Relaxed structures from a DFT study of MoCl5 adsorbed on Mo(110) precovered with 10.7 CO per nm²

They can include metastable forms and reference structures, such as a clean host or a free molecule. Learned potentials proposed many of the starting structures, and made any amorphous part.

A slab (C12Cl5Mo65O12, net moment 0.6 μB), relaxed in rev-vdW-DF2 with the first 32 atoms held:
94
Lattice="10.9074 0 0 -3.6358 10.2836 0 0 0 27.5" pbc="T T F"
Mo 0 0 6
Mo 2.727 0 6
Mo 5.454 0 6
Mo 8.181 0 6
Mo -0.909 2.571 6
Mo 1.818 2.571 6
Mo 4.545 2.571 6
Mo 7.272 2.571 6
Mo -1.818 5.142 6
Mo 0.909 5.142 6
Mo 3.636 5.142 6
Mo 6.363 5.142 6
Mo -2.727 7.713 6
Mo 0 7.713 6
Mo 2.727 7.713 6
Mo 5.454 7.713 6
Mo 0.909 1.285 8.226
Mo 3.636 1.285 8.226
Mo 6.363 1.285 8.226
Mo 9.089 1.285 8.226
Mo 0 3.856 8.226
Mo 2.727 3.856 8.226
Mo 5.454 3.856 8.226
Mo 8.181 3.856 8.226
Mo -0.909 6.427 8.226
Mo 1.818 6.427 8.226
Mo 4.545 6.427 8.226
Mo 7.272 6.427 8.226
Mo -1.818 8.998 8.226
Mo 0.909 8.998 8.226
Mo 3.636 8.998 8.226
Mo 6.363 8.998 8.226
Mo 8.194 0.035 10.446
Mo -0.903 2.576 10.439
Mo 1.821 2.563 10.443
Mo 4.537 2.569 10.444
Mo 7.264 2.587 10.417
Mo -1.808 5.133 10.411
Mo 0.897 5.139 10.438
Mo 2.726 7.73 10.427
Mo 3.64 5.145 10.455
Mo 6.361 5.16 10.463
Mo 0.007 7.714 10.468
Mo 5.432 7.734 10.519
Mo 8.169 7.69 10.48
Mo -0.901 10.271 10.46
Mo 1.817 10.277 10.454
Mo 7.268 10.268 10.464
Mo 6.303 1.319 12.639
Mo 9.024 1.265 12.605
Mo 7.298 6.368 12.592
Mo 0.894 1.288 12.676
Mo 3.624 1.284 12.713
Mo 5.456 3.842 12.662
Mo 8.184 3.822 12.658
Mo 0 3.851 12.693
Mo 2.741 3.871 12.692
Mo 1.859 6.42 12.67
Mo -0.905 6.468 12.748
Mo 4.534 6.462 12.69
Mo -1.853 9.018 12.685
Mo 6.353 8.96 12.738
Mo 3.61 9.082 12.69
Mo 0.93 9.006 12.768
C 2.989 7.662 14.07
C 0.565 6.934 14.236
C 0.002 1.905 14.392
C 2.124 4.802 14.362
C -2.651 9.631 14.441
C 2.864 1.954 14.482
C 4.769 4.173 14.523
C -0.719 4.44 14.488
C -1.868 6.966 14.456
C 0.19 9.65 14.54
C 7.507 3.97 14.57
Cl 6.039 7.081 14.573
Cl 5.004 10.033 14.559
C 5.985 1.392 14.661
O 3.052 7.54 15.333
O -0.302 1.946 15.521
O 0.626 7.049 15.473
O 2.672 2.12 15.62
O -0.837 4.584 15.637
O 2.108 5.011 15.558
O -2.132 7.055 15.587
O -2.895 9.718 15.581
O 7.365 4.045 15.719
O 4.632 4.242 15.675
O -0.005 9.769 15.682
O 5.891 1.407 15.812
Mo 2.061 6.752 16.883
Cl 4.014 6.21 17.869
Cl 1.792 8.718 17.935
Cl 0.699 5.558 18.212

A slab (C12Cl5Mo65O12, net moment 0.6 μB), relaxed in rev-vdW-DF2 with the first 32 atoms held:
94
Lattice="10.9074 0 0 -3.6358 10.2836 0 0 0 27.5" pbc="T T F"
Mo 0 0 6
Mo 2.727 0 6
Mo 5.454 0 6
Mo 8.181 0 6
Mo -0.909 2.571 6
Mo 1.818 2.571 6
Mo 4.545 2.571 6
Mo 7.272 2.571 6
Mo -1.818 5.142 6
Mo 0.909 5.142 6
Mo 3.636 5.142 6
Mo 6.363 5.142 6
Mo -2.727 7.713 6
Mo 0 7.713 6
Mo 2.727 7.713 6
Mo 5.454 7.713 6
Mo 0.909 1.285 8.226
Mo 3.636 1.285 8.226
Mo 6.363 1.285 8.226
Mo 9.089 1.285 8.226
Mo 0 3.856 8.226
Mo 2.727 3.856 8.226
Mo 5.454 3.856 8.226
Mo 8.181 3.856 8.226
Mo -0.909 6.427 8.226
Mo 1.818 6.427 8.226
Mo 4.545 6.427 8.226
Mo 7.272 6.427 8.226
Mo -1.818 8.998 8.226
Mo 0.909 8.998 8.226
Mo 3.636 8.998 8.226
Mo 6.363 8.998 8.226
Mo 8.194 0.035 10.445
Mo -0.903 2.576 10.439
Mo 1.821 2.561 10.443
Mo 4.536 2.568 10.443
Mo 7.264 2.588 10.417
Mo -1.807 5.134 10.409
Mo 0.898 5.139 10.439
Mo 2.726 7.729 10.427
Mo 3.639 5.144 10.456
Mo 6.361 5.159 10.463
Mo 0.008 7.713 10.47
Mo 5.432 7.732 10.519
Mo 8.169 7.688 10.481
Mo -0.901 10.27 10.46
Mo 1.816 10.277 10.455
Mo 7.268 10.266 10.465
Mo 6.298 1.314 12.639
Mo 9.024 1.262 12.607
Mo 7.297 6.363 12.594
Mo 0.893 1.285 12.675
Mo 3.622 1.283 12.714
Mo 0 3.848 12.691
Mo 5.456 3.84 12.662
Mo 8.181 3.815 12.655
Mo 2.743 3.868 12.691
Mo 1.859 6.418 12.673
Mo 4.532 6.459 12.69
Mo -1.853 9.015 12.686
Mo 6.353 8.957 12.736
Mo 3.61 9.081 12.688
Mo -0.907 6.462 12.751
Mo 0.926 9.002 12.768
C 2.982 7.67 14.069
C 0.565 6.922 14.242
C 0.002 1.901 14.393
C 2.154 4.813 14.363
C -2.664 9.619 14.439
C 2.865 1.953 14.484
C 4.804 4.153 14.541
C -0.699 4.44 14.492
C -1.872 6.949 14.46
C 0.162 9.63 14.536
C 7.543 3.868 14.587
Cl 6.035 7.069 14.576
Cl 5.005 10.027 14.557
C 5.966 1.337 14.659
O 3.048 7.556 15.333
O -0.302 1.94 15.521
O 0.627 7.036 15.478
O 2.674 2.119 15.622
O -0.815 4.581 15.642
O 2.145 5.022 15.559
O -2.137 7.038 15.591
O -2.912 9.704 15.579
O 7.41 3.897 15.738
O 4.669 4.217 15.692
O -0.037 9.746 15.678
O 5.868 1.331 15.81
Mo 2.072 6.755 16.885
Cl 4.04 6.242 17.858
Cl 1.772 8.714 17.94
Cl 0.736 5.534 18.216

A slab (C12Cl5Mo65O12), relaxed in rev-vdW-DF2 with the first 32 atoms held:
94
Lattice="10.9074 0 0 -3.6358 10.2836 0 0 0 27.5" pbc="T T F"
Mo 0 0 6
Mo 2.727 0 6
Mo 5.454 0 6
Mo 8.181 0 6
Mo -0.909 2.571 6
Mo 1.818 2.571 6
Mo 4.545 2.571 6
Mo 7.272 2.571 6
Mo -1.818 5.142 6
Mo 0.909 5.142 6
Mo 3.636 5.142 6
Mo 6.363 5.142 6
Mo -2.727 7.713 6
Mo 0 7.713 6
Mo 2.727 7.713 6
Mo 5.454 7.713 6
Mo 0.909 1.285 8.226
Mo 3.636 1.285 8.226
Mo 6.363 1.285 8.226
Mo 9.089 1.285 8.226
Mo 0 3.856 8.226
Mo 2.727 3.856 8.226
Mo 5.454 3.856 8.226
Mo 8.181 3.856 8.226
Mo -0.909 6.427 8.226
Mo 1.818 6.427 8.226
Mo 4.545 6.427 8.226
Mo 7.272 6.427 8.226
Mo -1.818 8.998 8.226
Mo 0.909 8.998 8.226
Mo 3.636 8.998 8.226
Mo 6.363 8.998 8.226
Mo 0.001 -0.001 10.448
Mo 7.279 2.57 10.443
Mo 9.986 2.571 10.446
Mo -1.813 5.147 10.446
Mo 0.906 5.146 10.447
Mo 3.639 5.153 10.421
Mo 6.37 5.154 10.435
Mo 5.473 7.699 10.409
Mo 4.539 10.256 10.45
Mo 2.722 0.005 10.474
Mo 5.424 0.007 10.509
Mo 1.796 2.566 10.455
Mo 4.53 2.574 10.457
Mo -0.001 7.736 10.464
Mo 2.743 7.72 10.457
Mo 8.177 7.712 10.452
Mo 5.444 3.762 12.629
Mo 3.717 8.943 12.579
Mo 6.394 1.194 12.704
Mo 3.597 1.334 12.698
Mo 9.1 1.314 12.682
Mo 0.84 1.352 12.671
Mo 8.156 3.825 12.707
Mo -0.029 3.894 12.69
Mo 2.651 3.862 12.726
Mo -0.936 6.43 12.697
Mo 4.494 6.354 12.737
Mo 7.241 6.38 12.69
Mo 1.757 6.467 12.668
Mo 0.972 9.026 12.711
Mo 6.383 9.002 12.698
Mo -1.794 9.083 12.694
C 5.117 2.175 14.025
C 4.22 4.638 14.102
C 1.761 2.767 14.151
C 7.176 4.163 14.422
C -3.141 9.435 14.359
C 5.429 9.47 14.418
C 0.947 6.841 14.486
C 6.386 6.815 14.472
C -1.813 6.852 14.477
C 3.655 6.991 14.46
Cl 2.559 9.814 14.533
C 8.747 1.899 14.586
C -0.577 4.314 14.606
Cl -0.385 9.943 14.551
O 1.262 1.968 14.934
O 5.027 2.206 15.305
O 4.22 4.543 15.37
O -3.063 9.582 15.522
O 6.854 4.151 15.577
O 6.223 6.925 15.62
O -1.968 6.984 15.624
O 0.778 7.014 15.627
O 3.486 7.201 15.592
O 5.171 9.533 15.554
O 8.657 2.018 15.737
O -0.704 4.399 15.753
Mo 4.988 3.45 16.805
Cl 3.025 2.774 17.648
Cl 6.325 2.071 18.005
Cl 5.316 5.26 18.101

A slab (C12Cl5Mo65O12, net moment 0.9 μB), relaxed in rev-vdW-DF2 with the first 32 atoms held:
94
Lattice="10.9074 0 0 -3.6358 10.2836 0 0 0 27.5" pbc="T T F"
Mo 0 0 6
Mo 2.727 0 6
Mo 5.454 0 6
Mo 8.181 0 6
Mo -0.909 2.571 6
Mo 1.818 2.571 6
Mo 4.545 2.571 6
Mo 7.272 2.571 6
Mo -1.818 5.142 6
Mo 0.909 5.142 6
Mo 3.636 5.142 6
Mo 6.363 5.142 6
Mo -2.727 7.713 6
Mo 0 7.713 6
Mo 2.727 7.713 6
Mo 5.454 7.713 6
Mo 0.909 1.285 8.226
Mo 3.636 1.285 8.226
Mo 6.363 1.285 8.226
Mo 9.089 1.285 8.226
Mo 0 3.856 8.226
Mo 2.727 3.856 8.226
Mo 5.454 3.856 8.226
Mo 8.181 3.856 8.226
Mo -0.909 6.427 8.226
Mo 1.818 6.427 8.226
Mo 4.545 6.427 8.226
Mo 7.272 6.427 8.226
Mo -1.818 8.998 8.226
Mo 0.909 8.998 8.226
Mo 3.636 8.998 8.226
Mo 6.363 8.998 8.226
Mo 5.442 0.008 10.418
Mo 7.26 2.579 10.418
Mo 9.078 5.15 10.418
Mo -0.012 7.721 10.417
Mo 8.18 0 10.488
Mo -0.909 2.571 10.487
Mo 1.838 2.557 10.457
Mo 4.548 2.569 10.459
Mo 0.909 5.142 10.488
Mo 3.656 5.128 10.457
Mo 6.366 5.139 10.458
Mo -2.724 7.711 10.459
Mo 2.727 7.713 10.487
Mo 5.474 7.699 10.457
Mo -3.616 10.27 10.457
Mo -0.905 10.281 10.458
Mo 9.064 1.304 12.625
Mo -0.026 3.875 12.626
Mo 1.792 6.446 12.626
Mo 3.61 9.017 12.625
Mo 0.918 1.28 12.682
Mo 3.655 1.272 12.713
Mo 6.365 1.284 12.661
Mo 5.473 3.843 12.712
Mo 2.734 3.851 12.685
Mo 8.183 3.855 12.659
Mo -0.907 6.426 12.661
Mo 4.553 6.421 12.682
Mo 7.292 6.414 12.712
Mo -1.799 8.984 12.712
Mo 0.911 8.997 12.659
Mo 6.37 8.993 12.685
C -0.047 1.946 14.325
C 1.775 4.53 14.328
C 3.603 7.107 14.326
C 5.417 9.666 14.337
C 2.961 1.763 14.563
C 4.781 4.335 14.564
C 6.608 6.9 14.568
C -2.484 9.468 14.568
C 6.152 1.439 14.691
C 7.95 4.016 14.684
C -1.112 6.574 14.69
C 0.683 9.17 14.684
O -0.431 2.2 15.407
O 1.398 4.796 15.409
O 3.234 7.383 15.408
O 5.045 9.929 15.419
O 2.766 1.898 15.702
O 4.589 4.473 15.702
O 6.417 7.034 15.707
O -2.674 9.603 15.707
O 6.079 1.492 15.842
O 7.866 4.071 15.835
O -1.18 6.623 15.843
O 0.605 9.234 15.834
Cl -0.626 3.856 18.186
Cl 1.573 7.047 18.19
Cl 2.55 4.02 18.618
Mo 0.726 5.277 19.248
Cl -1.102 6.535 19.881
Cl 1.227 4.928 21.403
